Computed values

PBE run on BaPtP (space group P213, No. 198) finished: formation energy = -1.12 eV/atom
PBE run on Cs2KInSb2 (space group Ibam, No. 72) finished: formation energy = -0.47 eV/atom
PBEsol run on VSb (space group Cmcm, No. 63) finished: formation energy = -0.05 eV/atom
r2SCAN run on Zn2WPN5 (space group Cc, No. 9) finished: formation energy = -0.43 eV/atom
PBE run on Mo5PtB2 (space group I4/mcm, No. 140) finished: formation energy = -0.25 eV/atom
r2SCAN run on MnCrO3(OH) (space group Pm, No. 6) finished: formation energy = -1.95 eV/atom
r2SCAN run on ordered Rb0.6Na0.4LuO2 (space group P-1, No. 2) finished: formation energy = -2.94 eV/atom
r2SCAN run on RbLi2Br3 (space group Cmc21, No. 36) finished: formation energy = -1.81 eV/atom
r2SCAN run on Mn6FeIr3 (space group I41md, No. 109) finished: formation energy = -0.35 eV/atom
r2SCAN run on orthorhombic BaGeO3 finished: formation energy = -2.49 eV/atom
r2SCAN+U run on Ra2NdFeO5 (space group P21/c, No. 14) finished: formation energy = -2.78 eV/atom
r2SCAN run on KBa2Nb3O10 (space group I-4m2, No. 119) finished: formation energy = -3.03 eV/atom
r2SCAN run on BeB2C2 (space group Pbcm, No. 57) finished: formation energy = -0.12 eV/atom
r2SCAN run on LiBe3BO5 (space group P1) finished: formation energy = -2.79 eV/atom
r2SCAN+rVV10 run on Mn5Fe2S8 (space group Pm) finished: formation energy = -0.88 eV/atom
r2SCAN+rVV10 run on RbBF4 (space group I-4, No. 82) finished: formation energy = -3.26 eV/atom; vs experiment: RbBF4 (Pnma): formation enthalpy -1880 kJ/mol
r2SCAN run on WCr2Si6 (space group Fmmm, No. 69) finished: formation energy = -0.25 eV/atom
r2SCAN run on ThAuIn (space group P-62m, No. 189) finished: formation energy = -0.68 eV/atom
r2SCAN run on GdRh2B2C (space group I4/mmm, No. 139) finished: formation energy = -0.66 eV/atom
r2SCAN+rVV10 run on Rb4SrAs2 (space group Pnma, No. 62) finished: formation energy = -0.63 eV/atom
PBE run on Cs3Au3As2 (space group R-3m, No. 166) finished: formation energy = -0.52 eV/atom
rev-vdW-DF2 run on Zr2N (space group P-3m1, No. 164), non-spin-polarized finished: formation energy = -1.32 eV/atom
r2SCAN+rVV10 run on SnSi2S6 (space group Fdd2) finished: formation energy = -0.64 eV/atom
PBE run on KMoF4 (space group P4/mbm) finished: formation energy = -2.42 eV/atom